Crystal, System, Method, Remark, Result
2×1-reconstructed silicon (001) surface passivated with hydrogen, "reaction GeH3(g) + H* → GeH4(g) (abstraction by a radical) at a surface Ge atom next to Si, computational cell spanning 2.36 nm^2", HSE06-D3(BJ)//r2SCAN+rVV10, "its k-points omit Γ, so the gap may be too wide", "calculated gap of the thin slab with its surface states (before the step) 2.41 eV; highest occupied level of the slab (before the step, relative to vacuum) -5.62 eV; lowest unoccupied level of the slab (before the step, relative to vacuum) -3.20 eV; calculated gap of the thin slab with its surface states (at the transition state) 2.07 eV; calculated gap of the thin slab with its surface states (after the step, with any gaseous product gone) 1.39 eV; highest occupied level of the slab (after the step, with any gaseous product gone, relative to vacuum) -5.28 eV"
H-covered Si(110) with one adatom bound to each topmost Si, "etch step (*Si)SiH3 + *Si-H → *Si-*Si + SiH4(g) (SiH4 leaving, with a neighbour's H; once the site has reacted with 2 H2), lateral cell size: 1.25 nm²", HSE06-D3(BJ)//r2SCAN+rVV10, "its k-points omit Γ, so the gap may be too wide; may include the relief of strain in an etched pit", "calculated gap of the thin slab with its surface states (after the step, with any gaseous product gone) 2.29 eV; highest occupied level of the slab (after the step, with any gaseous product gone, relative to vacuum) -5.55 eV; lowest unoccupied level of the slab (after the step, with any gaseous product gone, relative to vacuum) -3.26 eV"
"OH- and H-covered (10-10) face of AlN (one OH on each topmost aluminum, one H on each topmost nitrogen)", "etch step *Al + *OH + HI(g) → *Al-I + H2O(g) (HI turning OH into H2O), lateral cell size: 0.93 nm²", HSE06-D3(BJ)//r2SCAN+rVV10, "the surface is metastable, as it has a lower form", "calculated gap of the thin slab with its surface states (before the step) 5.85 eV; highest occupied level of the slab (before the step, relative to vacuum) -7.55 eV; lowest unoccupied level of the slab (before the step, relative to vacuum) -1.69 eV; calculated gap of the thin slab with its surface states (after the step, with any gaseous product gone) 5.32 eV; highest occupied level of the slab (after the step, with any gaseous product gone, relative to vacuum) -7.36 eV; lowest unoccupied level of the slab (after the step, with any gaseous product gone, relative to vacuum) -2.03 eV"
amorphous Si3N4 with 4.3 NH2 and 4.3 NH per nm², "etch step (*N)3Si(OH) + H2O(g) + H2O(g) → (*N)2Si(OH)2 + *NH + H2O(g) (H2O breaking the Si-N back bond, with a second H2O as the proton's relay), at the Si that starts bonded to O at 1.65, N at 1.73, N at 1.78 and N at 1.79 Å, whose 1.78 Å bond breaks, 1.16 nm² cell", HSE06-D3(BJ)//r2SCAN+rVV10, "one patch of a glass that a learned potential made; one site of one small amorphous model; the surface is metastable, as it has a lower form", "calculated gap of the thin slab with its surface states (before the step) 4.40 eV; highest occupied level of the slab (before the step, relative to vacuum) -5.23 eV; lowest unoccupied level of the slab (before the step, relative to vacuum) -0.84 eV; calculated gap of the thin slab with its surface states (at the transition state) 4.36 eV"
H-covered Ge(110) with one adatom bound to each topmost Ge, "etch step (*Ge)(*GeH)GeF2 + H2O(g) → (*GeH)GeF2(OH) + *GeH (H2O breaking the Ge-Ge back bond; once the site has reacted with 1 HF), lateral cell size: 1.36 nm²", HSE06-D3(BJ)//r2SCAN+rVV10, "its k-points omit Γ, so the gap may be too wide; the saddle covers only part of the step", calculated gap of the thin slab with its surface states (at the transition state) 1.79 eV
α-cristobalite SiO2(101) slab with 4.9 single Si–OH groups per square nanometer of surface, "reaction O-H* + GaCl3 → O-GaCl2* + HCl (first ligand exchange), computational cell spanning 1.63 nm^2", HSE06-D3(BJ)//r2SCAN+rVV10, -, "calculated gap of the thin slab with its surface states (before the step) 7.75 eV; highest occupied level of the slab (before the step, relative to vacuum) -9.19 eV; lowest unoccupied level of the slab (before the step, relative to vacuum) -1.44 eV; calculated gap of the thin slab with its surface states (at the transition state) 6.31 eV; calculated gap of the thin slab with its surface states (after the step, with any gaseous product gone) 7.21 eV; highest occupied level of the slab (after the step, with any gaseous product gone, relative to vacuum) -9.18 eV"
bare wz-ZnO(10-10) slab, "etch step (*Cl)2(*O)2(*OH)Zn → the surface without it + ZnCl2(g) (ZnCl2 leaving; once the site has reacted with 2 HCl), lateral cell size: 1.34 nm²", HSE06-D3(BJ)//r2SCAN+rVV10, the saddle covers only part of the step; the saddle may be that of another motion, calculated gap of the thin slab with its surface states (at the transition state) 2.53 eV
"amorphous Si2N2O with 1.7 NH2, 3.4 OH and 3.4 NH per nm²", "etch step (*NH)(*O)Si(OH)2 + H2O(g) + H2O(g) → (*NH)Si(OH)3 + *OH + H2O(g) (H2O breaking the Si-O back bond, with a second H2O as the proton's relay; once the site has reacted with 1 H2O), at the Si that starts bonded to O at 1.62, O at 1.63, O at 1.66 and N at 1.71 Å, whose 1.66 Å bond breaks, 1.18 nm² cell", HSE06-D3(BJ)//r2SCAN+rVV10, "its edge-sharing tetrahedra may be unusually reactive; one patch of a glass that a learned potential made; one site of one small amorphous model; the surface is metastable, as it has a lower form", "calculated gap of the thin slab with its surface states (after the step, with any gaseous product gone) 5.04 eV; highest occupied level of the slab (after the step, with any gaseous product gone, relative to vacuum) -5.97 eV; lowest unoccupied level of the slab (after the step, with any gaseous product gone, relative to vacuum) -0.92 eV"